Simulation summary

Formula	Symmetry	System	Functional	Remark	Formation energy with Fermi level in mid gap [eV]
LiCuO	I4/mmm	Cl replacing O, optimal growth conditions for forming the defect	r2SCAN with HSE06 band edges	-	3.03
CaFe2O4-type BaLa2O4	-	Zr replacing La, Wyckoff 4c, x = 0.07, y = 0.25, z = 0.89, in the chemical potential limit that most favors the defect	r2SCAN with HSE06 band edges	-	-0.82
spinel Y2MgS4	-	Mg-on-Y antisite, optimal growth conditions for forming the defect	r2SCAN with HSE06 band edges	-	0.72
ZnInGeAs3	Cm	In vacancy, in the growth that favours it most	r2SCAN+rVV10 with HSE06 band edges	further charges may be stable	1.99
Ag2HgSiS4	Pmn21	interstitial H, optimal growth conditions for forming the defect	r2SCAN with HSE06 band edges	-	1.07
KNaLaNbO5	P4/nmm	Na-on-K antisite, optimal growth conditions for forming the defect	r2SCAN with HSE06 band edges	further charges may be stable	0.39
antifluorite Mg2Sn	Fm-3m	In on Sn's site, in the growth that favours it most	r2SCAN with HSE06 band edges	further charges may be stable	0.27
MgCd7Te8	F-43m	Al replacing Mg, optimal growth conditions for forming the defect	r2SCAN+rVV10 with HSE06 band edges	-	-0.09
ZnGa2Se4	P-42m	Ga on Zn's site, in the growth that favours it most	r2SCAN with HSE06 band edges	-	-0.22
anorpiment (diarsenic trisulfide)	-	interstitial H, optimal growth conditions for forming the defect	r2SCAN+rVV10 with HSE06 band edges	-	1.49
SrCuSeF	P4/nmm	Sr-on-Cu antisite, optimal growth conditions for forming the defect	r2SCAN with HSE06 band edges	-	3.99
Ba2InGaO5	Imma	In-on-Ga antisite, optimal growth conditions for forming the defect	r2SCAN with HSE06 band edges	-	0.51
Cd2SeS	P3m1	F replacing Se, optimal growth conditions for forming the defect	r2SCAN+rVV10 with HSE06 band edges	-	0.58
red zinc diphosphide	-	Se replacing P, 8b lattice site, (x, y, z) = (0.01, 0.02, 0.37), growth limit where this defect forms most easily	r2SCAN with HSE06 band edges	-	1.35
sillenite bismuth silicon oxide	-	Cl replacing O, Wyckoff 8c, x = 0.2, y = 0.2, z = 0.2, in the chemical potential limit that most favors the defect	r2SCAN with HSE06 band edges	further charges may be stable	1.13
Ba5Si2N6	P212121	Co replacing Si, 4a site at x = 0.19, y = 0.63, z = 0.81, in equilibrium with the competing phases the host would decompose into	r2SCAN with HSE06 band edges	further charges may be stable	1.10
Cu6TaNbSe8	F-43m	Ti replacing Nb, optimal growth conditions for forming the defect	r2SCAN with HSE06 band edges	further charges may be stable	-0.39
CsTa3O6(SeO3)2	P-3m1	Ti replacing Ta, 2d site at (1/3, 2/3, 0.3), at the chemical potential limit minimizing the defect formation energy	r2SCAN with HSE06 band edges	further charges may be stable	0.26
hexagonal boron nitride	-	Fe replacing B, optimal growth conditions for forming the defect	r2SCAN+rVV10 with HSE06 band edges	-	4.22
boron subarsenide (B6As)	-	interstitial H, optimal growth conditions for forming the defect	r2SCAN with HSE06 band edges	-	1.85
diarsenic pentoxide	P212121	Ge replacing As, 4a site at x = 0.12, y = 0.65, z = 0.9, in equilibrium with the competing phases the host would decompose into	r2SCAN with HSE06 band edges	-	1.47
Rb2(OH)Br	P21/m	Br self-interstitial, optimal growth conditions for forming the defect	r2SCAN+rVV10 with HSE06 band edges	-	2.66
Ba5Sb4	Cmce	vacancy on the Sb sublattice, Wyckoff site 8f, x = 0, y = 0.11, z = 0.61, optimal growth conditions for forming this defect	r2SCAN+rVV10 with HSE06 band edges	further charges may be stable	0.69
Ag2ScInO4	P-3m1	Zr replacing Sc, Δμ from equilibrium with the host's decomposition products	r2SCAN with HSE06 band edges	-	0.41